DFT results

r²SCAN+rVV10 gives the ligand transfer O* + GeF4 → O-GeF3* + F*, which hands F to a top Mg atom (originally bonded to 5 O) on bare MgO(100) (1.41 nm² cell) a length of the newly formed F-Mg bond in the product of 1.83 Å and a length of the newly formed Ge-O bond in the product of 1.72 Å.
r²SCAN + a Boltzmann size-effect model gives D1a WNi₄ ((111)-oriented single crystal, current direction [101̄], completely diffuse boundary scattering at the surfaces) (remark: not checked against measurements; its bulk resistivity comes from a calculation that missed its lab check) a resistivity at 295 K for a film thickness of 5 nm of 44.3 μΩ-cm, a resistivity at 295 K for a film thickness of 10 nm of 36.2 μΩ-cm and a resistivity at 295 K for a film thickness of 20 nm of 32.2 μΩ-cm.
ωB97X-D3(BJ) gives the gas-phase protolysis Co(EtCp)2 + HCl → Co(EtCp)Cl + EtCpH (EtCpH: 1-ethylcyclopentadiene) a Co-Cl distance (new bond, first product) of 2.13 Å, a Mayer bond order of the first product's new cobalt–chlorine bond of 1.01, a Hirshfeld charge of Co in the first product of 0.31 e, a length of the newly formed H–C bond in the second product of 1.11 Å and a H-C Mayer BO (bond formed, product 2) of 0.92.
PBEsol ΔSCF on r²SCAN+rVV10 geometries predicts that a surface Co atom (bonded to 9 Co, and to Al of the adsorbate; level with the adsorbate-free surface's top heavy atom) beside intact adsorbed AlMe2Cl on bare Co(0001) slab (areal coverage of 1.19 per square nanometer) (remark: its lab check passed, but had no case like this; partly dissociated, with a bond stretched by over 18%; its calibration, in a metal, may not carry over; at best metastable, as a reacted form is lower; about the mean of a spin-split line) has a Co 2p3/2 binding energy (referenced to the Fermi level, calibrated to one measured line) of 778.21 eV.